Computed values

## LiSrYS3 (C2/m)
G0W0 with spin-orbit coupling results
calculated band-gap energy: 3.32 eV

## LuMg2Ir (Cmcm)
r²SCAN results
net magnetization: 0.00 μB/atom

## CrPt8 (I4/mmm)
r²SCAN results
volume: 15.1 Å^3/atom

## TaMoB (P4/mbm)
r²SCAN results
ΔHf: -0.50 eV atom⁻¹

## Sn2Sb2Te4S (P-3m1)
HSE06+D3 results
calculated band-gap energy: 0.16 eV

## Pb4TiO6 (Cc)
derived from HSE06, and from the study of self-trapping (r2SCAN, with the carrier's self-interaction removed), with any spin-orbit correction results
calculated Eg (incl. any SOC shift) − small electron polaron level depth: 1.97 eV

## LaGaTe2 (Cmcm)
HSE06 results
calculated band-gap energy: 0.00 eV

## TiCo2B4 (Immm)
r²SCAN results
bulk modulus B0: 287 GPa

## Dy2O2(CN2) (P-3m1)
r2SCAN+rVV10 results
ΔHf: -2.48 eV atom⁻¹

## PdIn7Se20 (P1)
HSE06 results
calculated band-gap energy: 1.13 eV

## NaBaAgH4 (P3m1)
HSE06 results
calculated minimum direct band gap: 3.65 eV
calculated SOC-corrected band gap: 3.27 eV

## BeGeN2 (Pmc2_1)
r²SCAN results
volume: 9.2 Å^3/atom

## AgMgGaTe3 (Cm)
r2SCAN+rVV10 results
G: 14 GPa
tensile modulus: 38 GPa

## Y2Al3Si4 (Cmce), (101) surface plane, slab: large
BEEF-vdW, on RPBE's structures results
BEEF-vdW hydrogen adsorption energy E_ads: -0.35 eV
BEEF-vdW sulfur adsorption energy E_ads: -2.32 eV
BEEF-vdW adsorption energy difference (H minus S): 1.96 eV

## BiMg16In7P8N32 (Cm)
r2SCANh results
calculated SOC-corrected band gap: 2.22 eV
density ρ: 4.56 g/cm³
E_hull (compound itself excluded from the hull): 47 meV/atom

## YGe64 (P-43m), Ge_i defect
r²SCAN results
V(host + one Ge atom) − V(host): 13.8 Å³
total magnetic moment of the cell with one extra Ge atom relative to the pristine cell: 0.00 Bohr magnetons

## Au2InGa2 (P6_3/mmc)
r²SCAN results
ΔHf: -0.26 eV atom⁻¹

## Sc3Al5O12 (Ia-3d), (110) surface
the study of adsorption in HSE06+D4 (starting from r2SCAN's structures) results
energy change on fluorine adsorption using the HSE06 hybrid functional with Grimme's D4 dispersion: -0.694 eV

## ordered Ga0.25Al0.75N (Pm)
derived from a search for surface states (r2SCAN) results
remark: may differ on a face or cut of like energy
surface band gap as a percentage of the bulk gap at the semi-local level: 71 %

## Zr2CuSb3 (P-4m2), (001) surface plane
RPBE results
RPBE Ead(CO): -0.68 eV

## Sc3SbTe3 (I4_132)
r2SCAN+rVV10 results
volume: 28.5 Å^3/atom

## Cd2Sb3Br (C2/c)
r2SCAN+rVV10 results
net magnetization: 0.00 μB/atom

## Th5Bi3 (P6_3/mcm)
r2SCAN+rVV10 results
volume: 31.8 Å^3/atom

## ordered Ga0.5Al0.5N (P3m1)
HSE06 results
calculated band-gap energy: 4.20 eV

## Ta2Ga (I4/mcm)
r²SCAN results
density ρ: 14.26 g/cm³
E_hull (compound itself excluded from the hull): -3 meV/atom
E_coh per atom: 6.56 eV atom⁻¹
density of states at the Fermi level: 0.46 per eV per atom

## BeCdGe2P4 (I-42m)
HSE06 results
calculated minimum direct band gap: 1.07 eV
density ρ: 4.11 g/cm³

## Ni6ZnGa8 (R-3), (10-10) surface, no spin
r²SCAN results
surface energy σ: 1.46 J/m²

## SrNi2Ga2 (I4/mmm)
r²SCAN results
bulk modulus B0: 61 GPa

## Zr3Ru3Ge2B (P-62m)
r²SCAN results
bulk modulus B0: 197 GPa

## CaGaP (P4/nmm), elements: metals
r²SCAN results
formation energy E_f of the most favorable swap defect between two different elements: 0.87 eV

## Gd3Pt (Pnma)
r²SCAN results
volume: 28.9 Å^3/atom

## Sr16LaSc31O64 (Cm)
HSE06 results
calculated SOC-corrected band gap: 4.46 eV